Calculations on tris(dimethylamino)silane adsorbed on a full inhibitor layer of (dimethylamino)trimethylsilane (bound by SiMe3(NMe2) → SiC5H14N* + ½ H2; 2.0 per nm²) on clean tungsten (110) surface (1.48 nm² cell) with rev-vdW-DF2//r²SCAN+rVV10 (remark: not checked against measurements) yield a molecular adsorption energy (negative if bound) of -0.58 eV.
Calculations on the first transition state in the aqueous cleavage of the Si-Si bond of Si(SiH3)(OH)F-SiH3 (a cluster model of silicon) by HF (3 further explicit waters, etchant at 1 mol/L, associative path; at this point: Si-F forms and 2 H transfers) with B3LYP-D4/C-PCM yield a Si-Si distance (bond to the leaving group) of 2.347 Å, a magnitude of the imaginary frequency of 122 cm-1, a Si-F distance (forming bond) of 2.281 Å and an angle between the forming bond and the bond to the leaving group of 79 degrees.